Computed values

According to WC, RuAuF₆ (space group R3̄) (remark: not the ground state) has a net moment of 0.37 μB per atom. According to TM, FePdCu₂ (space group P4mm) has a net moment of 0.78 μB per atom. At the r²SCAN level, Co₃SiAl₂ (space group P4/mmm) shows a net moment of 0.24 μB per atom. At the PBEsol level, Gd3GaO (space group Pm-3m) (-3.6% uniaxial strain along [001]) (remark: not the ground state) shows a net moment of 4.26 μB per atom. According to HISS, MgVO₃ (space group Cmcm) (uniaxially strained by -1% along [001]) has a net moment of 0.20 μB per atom. According to PBEsol+U+SOC, PrPdSn (space group P-62m) has a net moment of 0.69 μB per atom. According to optB88-vdW+U, MnTe (manganese telluride) (space group Cmc2₁) has a net moment of 0.00 μB per atom. According to HSE06, Mn₃ZnC (space group Pm3̄m) (ε_biax = +2.4% in the (110) plane, all other strains zero) has a net moment of 2.23 μB per atom. As measured, unstrained Mn3ZnC (perovskite, Pm-3m) has a saturation moment per atom of 0.6 μB.